Computed values

- Zn4Sc3Ge2 in P-62m: r2SCAN meta-GGA imaginary part of the interband dielectric function at 0.5 eV 24, imaginary part of the interband dielectric function at 0.75 eV 20, imaginary part of the interband dielectric function at 1 eV 25, imaginary part of the interband dielectric function at 1.25 eV 23, imaginary part of the interband dielectric function at 1.5 eV 23, imaginary part of the interband dielectric function at 2 eV 24
- SnRhFeTi in F-43m: r2SCAN meta-GGA imaginary part of the interband dielectric function at 0.5 eV 51, imaginary part of the interband dielectric function at 0.75 eV 35, imaginary part of the interband dielectric function at 1 eV 23, imaginary part of the interband dielectric function at 1.25 eV 23, imaginary part of the interband dielectric function at 1.5 eV 26, imaginary part of the interband dielectric function at 2 eV 16